Computed values

gas-phase negative ion formation via e⁻ + AuCl3 → AuCl2⁻ + Cl | B2GP-PLYP-D3(BJ)//ωB97X-D3(BJ) (remark: not checked against measurements) | thermochemical threshold energy at 0 K: -3.19 eV
e + SnH(NH2)2 → NH2 + SnH(NH2)+ + 2e (dissociative ionization, gas phase) | CCSD(T)//ωB97X-D3(BJ) (remark: not checked against measurements) | thermochemical threshold energy at 0 K: 10.09 eV
gas-phase dissociative ionization e⁻ + tBuI → CH3CICH3 + CH3⁺ + 2 e⁻, parent molecule: tert-butyl iodide | ωB97M-V//ωB97X-D3(BJ) | thermochemical threshold energy at 0 K: 13.45 eV
the gas-phase dissociative electron attachment e⁻ + CO(OH)2 → HOCO⁻ + OH, parent molecule: carbonic acid | PBE0-D3(BJ)//ωB97X-D3(BJ) (remark: not checked against measurements) | thermochemical threshold energy at 0 K: 3.46 eV
gas-phase dissociative electron attachment e⁻ + InMeF(dmp) → InMe(dmp)⁻ + F, dmp: 3-dimethylaminopropyl | B2GP-PLYP-D3(BJ)//ωB97X-D3(BJ) (remark: not checked against measurements) | thermochemical threshold energy at 0 K: 4.62 eV
reaction MoClBr2(g) + e⁻ → MoClBr⁺(g) + Br(g) + 2e⁻ | CCSD(T)//ωB97X-D3(BJ) (remark: not checked against measurements) | thermochemical threshold energy at 0 K: 11.82 eV
the gas-phase dissociative electron attachment e⁻ + AsBr2 → AsBr + Br⁻ | r²SCAN-D4//ωB97X-D3(BJ) (remark: not checked against measurements) | thermochemical threshold energy at 0 K: -0.62 eV
H⁻ formation from gaseous WH4 by electron-induced ion-pair dissociation, leaving a rearranged WH3⁺ fragment | r²SCAN-D4//ωB97X-D3(BJ) (remark: not checked against measurements; a ground state's spin is unsure) | thermochemical threshold energy at 0 K: 10.95 eV
the gas-phase dissociative electron attachment e⁻ + SeCl(OEt) → SeCl + OEt⁻ | PBE0-D3(BJ)//ωB97X-D3(BJ) (remark: not checked against measurements) | thermochemical threshold energy at 0 K: 0.73 eV
gas-phase ion-pair formation e⁻ + Ir(MeCp)(C2H4)2 → Ir(MeCp)(C2H4)⁻ + C2H4⁺ + e⁻ | r²SCAN-D4//ωB97X-D3(BJ) (remark: not checked against measurements) | thermochemical threshold energy at 0 K: 11.48 eV
gas-phase negative ion formation via e⁻ + GaF2(NH2) → GaF(NH2)⁻ + F | PBE0-D3(BJ)//ωB97X-D3(BJ) (remark: not checked against measurements) | thermochemical threshold energy at 0 K: 3.26 eV
gas-phase dissociative electron attachment e⁻ + SiMe2(nPr) → SiMe(nPr)⁻ + CH3 | PBE0-D3(BJ)//ωB97X-D3(BJ) (remark: not checked against measurements) | thermochemical threshold energy at 0 K: 2.22 eV